monoclinic Zn₂Pb₂AsP₂Sb (C2) was studied in DFT-r2SCAN, where its lowest zone-centre optic mode frequency (negative when imaginary) equals 50.57 cm⁻¹. hexagonal tungsten molybdenum sulfide WMo₃S₈ (P6̄m2) was studied in HSE06+D3(BJ), where its V/N equals 16.7 Å³ per atom. InGaAlP3 (Imm2) was studied in LMBJ, where its calculated electronic band gap equals 2.30 eV. monoclinic titanium vanadium silicide TiVSi₂ (P2/m) was studied in DFT-r2SCAN, where its electronic density of states near the Fermi level (within about 0.2 eV) equals 0.650 states/eV per atom and its average Fermi velocity equals 3.710 10⁵ m/s. Within DFT-r2SCAN, NaZnSeH (R-3m) (+1.5% biaxial strain in the (11-20) plane) is found to have a c lattice constant of 32.79 Å, a ρ of 3.747 g/cm^3, a mean nearest-neighbour distance of 2.112 Å, a minimum first-shell coordination distance d_min of Se of 2.485 Å, a maximum first-shell Se–neighbour separation r_max of 2.500 Å and an ε⊥ (normal to the (112̄0) plane) of -0.819 %. tetragonal Ba-Ca-Ga compound BaCaGa (P4/nmm) was studied in PET-OMAD-S (machine-learned potential) (remark: without LO-TO splitting), where its top zone-centre optical mode equals 174 cm⁻¹. BI3 (P63/m) (at 2 GPa) was studied in rVV10 (remark: without LO-TO splitting), where its top zone-centre optical mode equals 662 cm⁻¹. rhombohedral aluminum scandium oxide AlSc₃O₆ (R3) was studied in DFT-PBEsol (remark: doubtful), where its directionally averaged hole effective mass (harmonic mean) equals 1.356 m₀. Within TM, trigonal cobalt gallium germanide Co₂Ga₂Ge (P3̄m1) (remark: doubtful: the cell isn't fully relaxed) is found to have an electronic density of states near the Fermi level (within about 0.2 eV) of 0.653 states/eV per atom. Within DFT-r2SCAN, trigonal sodium scandium sulfide NaScS₂ (P3̄m1) is found to have a directionally averaged hole effective mass (harmonic mean) of 0.507 m₀. AuAgSb4 (P2/m) was studied in PET-OMAD-S (machine-learned potential) (remark: without LO-TO splitting), where its top zone-centre optical mode equals 133 cm⁻¹. Within MACE-MPA-0+D3(BJ) (machine-learned potential), tetragonal rubidium vanadium fluoride Rb₂VF₄ (I4/mmm) (under biaxial strain of +1% in the (001) plane, other dimensions fixed) is found to have a largest normal-mode wavenumber at the simulation cell's Brillouin-zone center of 448.4 cm⁻¹, an E(ε) − E(0) of 1.275 meV/atom and a half-trace of the in-plane stress tensor (compression negative) of 1.103 GPa.